With DFT-r2SCAN, we obtain for Ca3RhAl3Si2 (P-62m) a N(E_F) of 0.68 per eV per atom.
With DFT-r2SCAN, we obtain for Ag3CaSr (Cmcm, orthorhombic) a plasma frequency ω_p of 4.45 eV, an RMS Fermi velocity of 6.62 ×10⁵ m/s, an interconnect figure of merit ρλ of 17.5 ×10⁻¹⁶ Ω m², a lowest plasma frequency ω_p of 3.86 eV, a max. plasma freq. of 5.10 eV and a resistivity × MFP along the best axis of 13.3 ×10⁻¹⁶ Ω m².
With r2SCAN+rVV10, we obtain for C20H34N6NiO4 (P-1) a fully spin-polarised energy range at the top of the valence band of 1.02 eV and a spin splitting between the conduction band edges of 0.01 eV.
Calculations on Ba4HfO12Ru3 (R-3m, rhombohedral) with DFT-r2SCAN yield a m_h (∥ ab) of 9.3 m0 and a hole effective mass along the c axis of 6.5 m0.
With DFT-r2SCAN, we obtain for MnNiTe6 (R-3, rhombohedral) a computed band-gap energy (incl. SOC) of 0.00 eV.
Calculations on SSeSi (P2_1/c, monoclinic) with r2SCAN+rVV10 shifted to the HSE06 gap yield a refractive index n_a at 589 nm of 2.23, a refractive index along the b axis at 589 nm of 2.38 and a n(589 nm, E ⊥ ab) of 2.47.
With r2SCAN shifted to the HSE06 gap, we obtain for InO8TaTe2 (Pca2_1, orthorhombic) a threshold energy for direct absorption of 1 per micrometer of 4.72 eV, a computed blueshift of the absorption onset from the bandgap of 0.83 eV, a threshold energy for direct absorption of 10 per micrometer of 5.10 eV, a direct absorption coefficient at 589 nm of 0.00 per μm and an ideal solar cell efficiency η (thickness L = 0.5 μm, direct absorption) of 0.0 %.
With DFT-r2SCAN, we obtain for Ga2Ge4Sr3 (C2/m, monoclinic) a solar absorptance α_s (opaque) of 51 %, a visible transmittance T_vis at a film thickness of 10 nm of 21 %, a hyperbolic bandwidth of 0.00 eV and a mean ε2 over 800–2500 nm (interband only, no Drude term) of 14.